DFT results

According to ωB97X-D3(BJ), gaseous MoOF2 (name: difluorooxomolybdenum) has a Mo partial atomic charge (Hirshfeld) of 0.90 e, an O partial atomic charge (Hirshfeld) of -0.33 e, a Hirshfeld (stockholder) charge of each F atom of -0.29 e, a Hirshfeld ρs(Mo) of 1.89, a Hirshfeld ρs(O) of -0.04 and a Hirshfeld Nα − Nβ for each F atom of 0.08.